Calculated properties

Q: What does HSE06 give for MoFe3 (space group Fm-3m)?
A: The calculated bandgap energy is 0.00 eV.

Task: estimate the HSE06 result for CaBeTeO5 (space group C2/c).
Answer: calculated bandgap energy 4.58 eV